First-principles data

Formula	Case	Method	Remark	Mean segregation energy E_seg per solute atom referenced to the lowest-energy site in bulk NiAl (negative = favorable) [eV]
C in the asymmetric 52.2° Σ75 GB with boundary planes (3 -4 0) and (2 -11 10) in CsCl-structure NiAl	most stable arrangement found, 1.63 solute atoms per nm²	PBEsol	not checked against measurements; the solute changed the boundary's structure	-1.90